* Sc6SbAs2S3 [C2/m]: r²SCAN volume-normalized absorption cross section of a small nanosphere in water (400–700 nm) 15 μm²/μm³, volume-normalized absorption cross section of a small nanosphere in water (700–1350 nm) 15 μm²/μm³